DFT results

## TiNbH4 [R-3m], Mo substituting for Ti, 1 in 4
PW91 results
mean density of states in a window of roughly ±0.4 eV centred on E_F: 0.370 states/eV per atom

## PtCuAl₄ [R3̄m], Cuᵢ⁰, simulation box of 24 atoms
r2SCAN meta-GGA results
mean density of states in a window of roughly ±0.4 eV centred on E_F: 0.308 states/eV per atom

## LiMg₆MnO₈ [P4/mmm]
revPBE results
mean density of states in a window of roughly ±0.4 eV centred on E_F: 0.042 states/eV per atom
spin polarization P close to the Fermi level: 57.95 %
largest single-site spin moment (m_max): 3.656 μ_B

## WVC₂ [Pmm2], B_{C} (next to 4 V and 2 W), doped with 25% boron
DFT-LDA results
mean density of states in a window of roughly ±0.4 eV centred on E_F: 0.783 states/eV per atom
total spin magnetic moment of the cell: 0.002 μ_B
largest single-site spin moment (m_max): 0.001 μ_B

## hcp Re [P63/mmc], neutral Re vacancy, 36-atom cell
DFT (PBE) results
mean density of states in a window of roughly ±0.4 eV centred on E_F: 0.920 states/eV per atom

## TiB [Pnma], Hf_{Ti}, 1 of 16 replaced
DFT-LDA results
mean density of states in a window of roughly ±0.4 eV centred on E_F: 0.547 states/eV per atom

## Ag₃As [P6₃cm], V_{Ag}⁰ (site 3 of 4), simulation box of 24 atoms
DFT-LDA results
mean density of states in a window of roughly ±0.4 eV centred on E_F: 0.241 states/eV per atom

## FeB-type TiSi [Pnma]
DFT (PBEsol) results
remark: doubtful: the average over energy may be far from the value at the Fermi level itself, and can even change the other way
mean density of states in a window of roughly ±0.4 eV centred on E_F: 0.424 states/eV per atom

## Co₂HfSi₂ [I4/mmm], V_{Si}⁰, biaxially strained by -1.5% in the (001) plane (ordered-cell indices), supercell of 25 atoms
DFT (PBE) results
mean density of states in a window of roughly ±0.4 eV centred on E_F: 0.708 states/eV per atom

## AlB2-type LuSi₂, V_{Si}⁰, simulation box of 36 atoms
r2SCAN meta-GGA results
mean density of states in a window of roughly ±0.4 eV centred on E_F: 0.423 states/eV per atom

## CeAs [Fm-3m], neutral O interstitial, 32-atom cell
DFT (PBEsol) results
mean density of states in a window of roughly ±0.4 eV centred on E_F: 3.861 states/eV per atom
spin polarization P close to the Fermi level: 48.85 %
largest single-site spin moment (m_max): 0.477 μ_B

## SrHfSb₂ [R3̄m]
r2SCAN meta-GGA results
mean density of states in a window of roughly ±0.4 eV centred on E_F: 0.201 states/eV per atom